Calculated properties

At the HSE06 ΔSCF on r2SCAN+rVV10 geometries level, an O atom (in Cl3MoO; bonded to Mo) of the adsorbed product of the step O-H* + MoOCl4 → O-MoOCl3* + HCl on α-cristobalite SiO2(101) with 4.9 single silanols per nm² (coverage 0.61 per nm²) (remark: its lab check passed, but had no case like this; the product may have lower forms; less sure, as electrons probably drifted into a level that the hole pulls down) shows an E$_{B}$(O 1s) (adsorbate-free surface E$_{vac}$ = 0, calibrated to one experimental line) of 538.63 eV and a binding energy offset of the oxygen 1s photoemission peak from the substrate's own peak of 0.68 eV.
At the HSE06 ΔSCF on r2SCAN+rVV10 geometries level, a surface O atom (bonded to H and Hf, and to Si of the adsorbate; 0.3 Å above the adsorbate-free surface's top heavy atom) beside intact adsorbed SiCl4 on (-111)-oriented monoclinic HfO$_{2}$ after surface hydroxylation (2.3 × 10¹⁴ terminal and 2.3 × 10¹⁴ bridging OH groups/cm²) (coverage 0.76 per nm²) (remark: its lab check passed, but had no case like this; at best metastable, as a reacted form is lower) shows an E$_{B}$(O 1s) (adsorbate-free surface E$_{vac}$ = 0, calibrated to one experimental line) of 538.26 eV and a binding energy offset of the oxygen 1s photoemission peak from the substrate's own peak of 3.07 eV.
At the r2SCAN ΔSCF on r2SCAN+rVV10 geometries level, a surface O atom (bonded to H and Al, and to W of the adsorbate; 0.1 Å below the adsorbate-free surface's top heavy atom) beside intact adsorbed WF6 on a-Al$_{2}$O$_{3}$ functionalized with OH at 7.2 groups/nm² (coverage 0.90 per nm²) (remark: its lab check passed, but had no case like this; one small patch, and a learned potential made the glass; the surface is metastable, as it has a lower form; a bond of the surface opens) shows an E$_{B}$(O 1s) (adsorbate-free surface E$_{vac}$ = 0, calibrated to one experimental line) of 538.17 eV, a binding energy offset of the oxygen 1s photoemission peak from the substrate's own peak of 2.14 eV, an O 1s BE shift from the substrate line (initial-state part only) of 1.54 eV and a ΔBE_final(O 1s) vs. substrate peak of 0.60 eV.